gas-phase reaction TiH4 + NH3 → TiH3(NH2) + H2
functional: PBE0-D3(BJ)
remark: not checked against measurements
reaction entropy at 298 K and 1 bar: 2 J/(mol K)

Cu(Me-amd) + CH<sub>3</sub> → Cu(CH<sub>3</sub>NC(CH<sub>3</sub>)NCH<sub>2</sub>) + CH<sub>4</sub> in the gas phase, Me-amd: N,N'-dimethylacetamidinate
functional: ωB97X-D3(BJ)
reaction entropy at 298 K and 1 bar: -18.9 J/(mol K)
zero-point contribution to the reaction enthalpy: 8.1 kJ/mol

the gas-phase protolysis GeH4 + CH3CH(CH3)OH → GeH3OCH(CH3)2 + H2
functional: ωB97X-D3(BJ)
reaction entropy at 298 K and 1 bar: -24.1 J/(mol K)
zero-point contribution to the reaction enthalpy: -15.7 kJ/mol

ligand-exchange reaction InF<sub>3</sub> + Al(N(CH<sub>3</sub>)<sub>2</sub>)3 → In(N(CH<sub>3</sub>)<sub>2</sub>)F<sub>2</sub> + Al(N(CH<sub>3</sub>)<sub>2</sub>)2F in the gas phase
functional: ωB97X-D3(BJ)
reaction entropy at 298 K and 1 bar: 30.7 J/(mol K)
zero-point contribution to the reaction enthalpy: 0.2 kJ/mol

the gas-phase ligand exchange WCl5 + Ga(CH3)3 → W(CH3)Cl4 + Ga(CH3)2Cl
functional: ωB97X-D3(BJ)
reaction entropy at 298 K and 1 bar: 8.5 J/(mol K)
zero-point contribution to the reaction enthalpy: 2.7 kJ/mol

gas-phase proton-transfer reaction Ta(CH<sub>3</sub>O)<sub>3</sub>(OH)<sub>2</sub> + H<sub>2</sub>O → Ta(CH<sub>3</sub>O)<sub>2</sub>(OH)<sub>3</sub> + CH<sub>3</sub>OH
functional: ωB97X-D3(BJ)
reaction entropy at 298 K and 1 bar: 5.2 J/(mol K)
zero-point contribution to the reaction enthalpy: 4.0 kJ/mol

the gas-phase ligand exchange WO2Cl2 + SiH2Cl2 → WH(O)2Cl + SiHCl3
functional: ωB97X-D3(BJ)
reaction entropy at 298 K and 1 bar: 4.3 J/(mol K)
zero-point contribution to the reaction enthalpy: -1.3 kJ/mol

the gas-phase protolysis Rh(EtCp)(chd) + HCl → Rh(chd)Cl + EtCpH, EtCpH: 1-ethylcyclopentadiene, chd: 1,3-cyclohexadiene
functional: ωB97X-D3(BJ)
reaction entropy at 298 K and 1 bar: 55.3 J/(mol K)
zero-point contribution to the reaction enthalpy: 8.0 kJ/mol